Simulation summary

[PBEsol] Pd2InTe (P-6m2): shear modulus μ = 29 GPa, Young's modulus (Y) = 81 GPa
[r2SCAN+rVV10] KYTe2 (R-3m): ΔHf = -1.7 eV atom⁻¹
[r2SCAN] ZrTaO4 (P21/c), (1 1 -1) surface plane: surface energy γ = 0.9 J/m^2
[r2SCAN] ErCu2Ga2 (I4/mmm), spin-orbit: if heavy: r2SCAN square-wire resistivity ρ (w = 8 nm, T = 300 K, any SOC correction included) = 21.3 uOhm cm
[r2SCAN] V3WAl2C2 (P3m1): ΔHf = -0.5 eV atom⁻¹
[r2SCAN] Sc2Ni3 (I4/mmm): shear modulus μ = 42 GPa, Young's modulus (Y) = 112 GPa
[r2SCAN] Lu4Zr3O12 (P-1): ΔHf = -3.8 eV atom⁻¹
[r2SCAN+rVV10] ScGaO3 (P63cm): average volume per atom = 11 Å³/atom
[r2SCANh] Zn2SiO4 (I-42d): computed minimum direct band gap = 4.48 eV, density = 4.70 g/cm^3, decomposition energy (negative if stable) = 17 meV atom⁻¹ [expt.: Zn2SiO4 (willemite, R-3): band gap 5.4 eV, density 4.04 g/cm³ (specific gravity of natural mineral)]
[r2SCAN] MnAl3 (Pm-3m), (2 2 1) surface plane: WF = 4.1 eV
[r2SCAN+DMFT at 600 K with no U on the anions, paramagnetic, at long wavelengths] DyCrTeO6 (P-31c): long-wavelength refractive index from DMFT = 2.086
[r2SCAN, from the optical spectrum] La3Ta2N6 (I4/mmm): free-carrier plasma energy = 2.82 eV